DFT results

With SOGGA11, we obtain for a neutral sulfur-on-lead antisite (site 1 of 2) in SnPbSSe [Cm, #8] (36-atom cell, from the pure elements) (remark: doubtful: it includes the strain energy of another functional's geometry) a ΔEf of 3.01 eV.
Calculations on a neutral Sc vacancy (site 1 of 5) in Sc7AlN8 [P2/m] (32-atom cell, from the pure elements) with SevenNet-0 (machine-learned potential) yield a ΔEf of 7.58 eV.
With r²SCAN+D4, we obtain for a neutral vacant antimony site in AlIn₃As₃Sb [Pmm2, #25] (32-atom cell, from the pure elements) a ΔEf of 3.27 eV.
Calculations on a neutral Sn interstitial in Sn2Ge13Si [Cm] (32-atom cell, from the pure elements) with r²SCAN (remark: doubtful: a label or description may not fit the structure that was computed) yield a ΔEf of 3.86 eV.
With HSE06, we obtain for neutral interstitial tellurium in Cd₃Se₂Te [I4̄m2, #119] (30-atom cell, from the pure elements) a ΔEf of 1.75 eV.
With r²SCAN, we obtain for a neutral vacant rubidium site (4-fold site) in NiRb₄O₄ [C2/m, #12] (36-atom cell, from the pure elements) (remark: doubtful: it includes the strain energy of another functional's geometry) a ΔEf of 2.16 eV.
Calculations on a neutral O vacancy (next to 4 Ca and 1 Pt) in Ca2PtO4 [Pbam] (28-atom cell, from the pure elements) with LDA (remark: doubtful: it includes the strain energy of another functional's geometry) yield a ΔEf of 4.28 eV.
Calculations on a neutral vacant zirconium site in Pd₂ZrSb [P6₃/mmc, #194] (32-atom cell, from the pure elements) with r²SCAN+SOC (remark: doubtful: it includes the strain energy of another functional's geometry) yield a ΔEf of 2.98 eV.